crystal, symmetry, system, method, result
ordered AgZnGe0.5Si0.5Te3, P21, -, r2SCAN, shear modulus 12 GPa; Young's modulus 32 GPa
K2SiN2, Ibam, temperature: 300, r2SCAN, lattice thermal conductivity in its best direction at 300 K by the Boltzmann equation in r2SCAN 18.02 W/(m K); mean lattice thermal conductivity with one isotope of each element at 300 K by the Boltzmann equation in r2SCAN 7.31 W/(m K); share of the heat-carrying phonons' scattering that is by four-phonon collisions at 300 K by the Boltzmann equation in r2SCAN 9.8 %; free path beyond which half of the heat is carried at 300 K by the Boltzmann equation in r2SCAN 11.6 nm; lattice thermal conductivity along a at 300 K by the Boltzmann equation in r2SCAN 1.45 W/(m K); lattice thermal conductivity along b at 300 K by the Boltzmann equation in r2SCAN 1.24 W/(m K)